Simulation summary

Compound & Space group & Functional & Elastic modulus c44 [GPa] & Elastic modulus c55 [GPa] & Elastic modulus c66 [GPa] & Elastic modulus c15 [GPa] & Elastic modulus c25 [GPa] & Elastic modulus c35 [GPa] \\
\hline
Ag2InTe3 & Cc & r²SCAN+rVV10 & 4.5 & 8.1 & 10.8 & 4.5 & -3.9 & 0.5 \\